DFT results

| formula | system | theory | remark | Bader charge of the Zr atom [e] | total Bader charge of the ligands [e] | outward displacement of the Zr atom [Å] | length of the Zr atom's shortest bond to the surface [Å] | number of the Zr atom's remaining bonds to the surface |
|---|---|---|---|---|---|---|---|---|
| fluorinated (-111)-oriented slab of monoclinic ZrO2 with 18.0 × 10¹⁴ fluorine atoms per cm² | top Zr atom (originally bonded to 6 F; already out on the surface, 6.4 Å from its lattice site) carrying 4 NMe2 (the surface has 4 F fewer), in a rebuilt form of the surface, 1.33 nm² cell | r2SCAN+rVV10 | includes a rearrangement of the surface; the surface has many rebuilt forms, and lower ones may exist; the surface is metastable, as it has a lower form | 2.45 | -1.98 | -0.35 | 2.24 | 2 |